spinel magnesium chromite was studied in PBEsol+DMFT at 600 K, where its relative DMFT spectral weight of the magnetic ions at the poorer gap edge (taken as 0 for no gap or a gap set by a wide band) equals 82 % and its average long-lived magnetic moment of the Cr atoms from DMFT equals 2.9 Bohr magnetons.